Simulation summary

## FeMn2S4 in Cm
PBEsol+DMFT results
long-time d-shell moment in the paramagnet (maximum over sites): 3.838 μB
maximum instantaneous local moment of a d shell: 3.972 μB

## LaNiO3 in R-3c
PBEsol+DMFT results
long-time d-shell moment in the paramagnet (maximum over sites): 0.543 μB
maximum instantaneous local moment of a d shell: 1.344 μB

## rocksalt SrO, strontium-site hafnium, 1 out of 16
r²SCAN results
calculated largest eigenvalue gap in the neighborhood of the Fermi level: 3.557 eV
calculated electronic gap between occupied and empty levels: 0.000 eV
observed: undoped SrO (Fm-3m): band gap = 5.8 eV

## Al6P5As in C2
r²SCAN results
atomic volume: 20.9 Å³ per atom

## V5RuFe4 (101) surface in P4/mmm, thickness t = 8.5 Å
PBEsol results
remark: doubtful
average distance from each atom to its closest neighbor: 2.350 angstrom
distance between the top and bottom atomic planes of the slab: 7.597 angstrom
shortest nearest-neighbor distance: 2.243 angstrom

## Li2BaAs2 in I4/mmm, (100) surface, 13.5 Å film
MS2 results
conduction band minimum below the vacuum level: 2.24 eV

## HfTi4NbN6 in P4mm
r²SCAN results
electronic density of states near the Fermi level (within about 0.4 eV): 0.402 states/eV per atom

## Sr2SnO4 (110) surface in Cmce, thickness t = 7.8 Å
WC results
surface energy per unit area: 1.16 J/m^2

## SrMgGa4 (11-20) surface in P-6m2, thickness t = 6.6 Å
r²SCAN results
average distance from each atom to its closest neighbor: 2.744 angstrom
distance between the top and bottom atomic planes of the slab: 4.681 angstrom
shortest nearest-neighbor distance: 2.573 angstrom

## In2AlN2As (100) surface in Imm2, thickness t = 3.7 Å
rev-vdW-DF2 results
remark: doubtful: it includes the strain energy of another functional's geometry
surface energy per unit area: 0.75 J/m^2

## La2Cu4AsP3 in Amm2
MACE-MPA-0 (machine-learned potential) results
atomic volume: 17.5 Å³ per atom

## Ga2S2Te in Cc
PET-OMAD-S+D3(BJ) (machine-learned potential) results
shear modulus (VRH average): 21.76 GPa
Hill Young's modulus EH: 54.09 GPa
Poisson's ratio (Voigt–Reuss–Hill average): 0.243
longitudinal acoustic velocity (polycrystalline average): 3.702 km/s
transverse elastic wave velocity in the polycrystal: 2.157 km/s
θD from elastic constants: 248.7 K

## YGe2TaO8 in I-4m2, neutral germanium vacancy (site 1 of 2), 36-site supercell, all Δμ = 0 relative to the elemental phases
HSE06 results
remark: doubtful: it includes the strain energy of another functional's geometry
energy of formation: 10.73 eV

## HfFeB4 in Cmmm
PBEsol+DMFT results
long-time d-shell moment in the paramagnet (maximum over sites): 0.215 μB
maximum instantaneous local moment of a d shell: 1.672 μB

## MgSnCoF6 in P312
PBEsol results
atomic volume: 13.8 Å³ per atom

## RhCo6Ni in P4/mmm
r²SCAN results
magnetic moment per atom: 1.60 μB/atom

## LaAg2Zn in R-3m
PBEsol results
remark: without LO-TO splitting
highest phonon wavenumber at q = 0 (without LO–TO splitting): 161 cm^-1

## YPd6Ga4 in P-6m2, gallium-site mercury (9-fold site), 1 out of 12
r²SCAN results
a-axis lattice constant: 7.346 angstrom
lattice parameter c: 3.887 angstrom
average of the 9 shortest interatomic distances from the doping site: 2.723 angstrom
volume change per atom: 1.956 %

## U2Fe2Sn (100) surface in P4/mbm, thickness t = 3.6 Å
vdW-DF-cx+SOC results
electron work function: 3.28 eV

## Zn2SnSiAs4 in I-42m
HSE06 results
calculated band gap Eg: 0.74 eV

## Ti3Ir2NiInAl2 in Amm2, neutral Al-on-Ir antisite, 27-atom cell
r2SCAN+rVV10 results
electronic density of states near the Fermi level (within about 0.4 eV): 0.424 states/eV per atom

## AgAl in P2_1/m
r²SCAN results
calculated band gap Eg: 0.00 eV

## ScHf4In5 in P4/mmm, neutral hafnium-on-scandium antisite, 40-site supercell, all Δμ = 0 relative to the elemental phases
PET-OMat-S (machine-learned potential) results
energy of formation: 0.75 eV

## HfPd5Cu2 (100) surface in I4/mmm, thickness t = 6.0 Å
r²SCAN results
average distance from each atom to its closest neighbor: 2.613 angstrom
distance between the top and bottom atomic planes of the slab: 4.069 angstrom
shortest nearest-neighbor distance: 2.551 angstrom

## Hf2Zn2Ga in Cmmm
optB88-vdW results
remark: doubtful: it includes the strain energy of another functional's geometry
formation energy per atom: -0.33 eV per atom

## PdNi4 (101) surface in I4/mmm, thickness t = 10.1 Å
HSE06 results
calculated band gap Eg: 0.00 eV

## BaAuIn2Si in Fmm2
SOGGA results
calculated band gap Eg: 0.00 eV

## Sr3GeO in Imma
PBEsol results
formation energy per atom: -1.47 eV per atom

## MgTiO3 in P-1, (100) surface, 10.0 Å film
MACE-MPA-0 (machine-learned potential) results
surface energy per unit area: 0.86 J/m^2

## Ta2Ti4SnPb in C2
r²SCAN results
electronic density of states near the Fermi level (within about 0.4 eV): 1.190 states/eV per atom
alloy formation enthalpy from the F4132 parent compounds Ti6SnPb and Ta6SnPb: 9.429 meV per atom

## cubic perovskite SrSiO3
rev-vdW-DF2 results
calculated largest eigenvalue gap in the neighborhood of the Fermi level: 3.007 eV
calculated electronic gap between occupied and empty levels: 3.007 eV

## Cd3SeTe2 in C222, As substituting for Te (site 2 of 3), 12.5% As
B3LYP results
remark: doubtful: the k-mesh, or the interpolation on it, may be too coarse
calculated largest eigenvalue gap in the neighborhood of the Fermi level: 0.749 eV
total spin moment ms of the cell: 1 μB
largest atomic spin magnetic moment: 0.214 μB